Simulation summary

We ran r2SCAN+D4 on Hf2Te3 in P3m1 and found that its shear modulus G is 27 GPa and its modulus of elasticity in tension is 65 GPa. When NbGe in P213 is calculated with r2SCAN, the V/N is 17 Å³ per atom. When Al₂MgSiN₄ in Pmn2₁ is calculated with r2SCAN, the formation energy is -1.5 eV/atom. When barium silver tantalum oxide (Ba₂AgTaO₅) in Cmmm is calculated with r2SCAN, the V/N is 16 Å³ per atom. When the K₁₉BaOC₈N₁₆F₃ (201̄) surface in Cm is calculated with r2SCAN+rVV10, the γ_surf is 0.4 J/m². When PbLi₂SiO₄ in I4̄2m is calculated with r2SCAN, the formation energy is -2.3 eV/atom. We ran r2SCAN+rVV10 on Ba2LaCu4 in R-3m and found that its shear modulus G is 9 GPa and its modulus of elasticity in tension is 24 GPa. We ran r2SCAN+U+rVV10 on RbFeCO₆Se in R3 and found that its ρ is 3.91 g cm⁻³ and its energy relative to the most stable decomposition products is 61 meV per atom. When Ni₃Rh intermetallic in Pm3̄m is calculated with r2SCAN, the V/N is 12 Å³ per atom. We ran r2SCAN on SnCo₄Ti₄Sb₃H in Cm and found that its ρ is 7.43 g cm⁻³ and its cohesive energy of the solid is 4.44 eV/atom. We ran r2SCAN on trigermanium tetranitride in R3c and found that its magnetic moment is 0.0 Bohr magnetons per atom. We ran r2SCAN on the silver metaantimonate (001) surface in Pmma and found that its γ_surf is 0.8 J/m². We ran HSE06 on Cs2ZnGeSe4 in C2 and found that its computed smallest direct band-gap energy E_g,dir is 3.14 eV and its computed E_g (with SOC) is 3.07 eV. We ran r2SCAN, of the electrons alone, at long wavelengths on neodymium orthotantalate in P2₁/c and found that its birefringence δ is 0.046 and its refractive index is 2.159. When Ga5Al3GeO14 in P1 is calculated with DD-r2SCANH with spin-orbit coupling, the difference between the lowest direct and fundamental band gaps (E_dir − E_g) in DD-r2SCANH is 0.08 eV. In the lab, ZrAl3 (phase not stated) shows a work function of 3.31 eV (1400 K, approximate). We ran r2SCAN on the cubic zirconium trialuminide (111) surface and found that its work function φ is 4.4 eV. When CaGe2O5 in P-1 is calculated with HSE06, the magnetic moment is 0.0 Bohr magnetons per atom. When zirconium zinc antimonide (Zr₅ZnSb₂) in I4/mcm is calculated with r2SCAN+rVV10, the V/N is 21 Å³ per atom. When nickel zirconium telluride (NiZr₂Te₂) in R3̄m is calculated with r2SCAN, the ρ is 6.49 g cm⁻³, the energy relative to the most stable decomposition products is 345 meV per atom, the cohesive energy of the solid is 4.67 eV/atom and the density of states at the Fermi energy is 0.59 per eV per atom. When InPb₂Te₂I in Cmcm (orbitals: I In Pb Te) is calculated with r2SCAN+rVV10, the exfoliation energy (E_exf) is 26.0 meV Å⁻², the monolayer VBM I(s) fraction is 1 %, the proportion of iodine p states at the top of the valence band of a free-standing single layer is 0.00 %, the monolayer VBM In(s) fraction is 24 %, the proportion of indium p states at the top of the valence band of a free-standing single layer is 4 % and the monolayer VBM Pb(s) fraction is 3 %. We ran r2SCAN on the Mo₇VGe₄Si₁₂ (001) surface in P4/mmm and found that its γ_surf is 1.4 J/m². When the (112) surface of Mg2SeS in P-4m2 is calculated with r2SCAN, the γ_surf is 0.6 J/m². We ran r2SCAN on Zn2SnGeP4 in I-4 and found that its computed energy band gap is 1.4 eV. When the (11-22) surface of Cs2Sc4O7 in P-31m is calculated with r2SCAN+rVV10, the γ_surf is 0.9 J/m².